Computed values

| Crystal | Case | Method | Remark | Electric flux density D at mid-thickness of the film [μC/cm²] |
|---|---|---|---|---|
| tetragonal KNbO3(001) thin film (space group P4mm) with iridium (001) top and bottom electrodes shorted together | thickness 16 cation planes, NbO2 at the lower interface and KO at the upper, fcc Ir at the film's in-plane lattice constant, abrupt interfaces, one domain, P↑ pointing at the top interface | r2SCAN+rVV10 | not checked against measurements; sensitive to the k-mesh; a band edge is near the Fermi level in r2SCAN+rVV10, so carriers may spill into the film | 34.5 |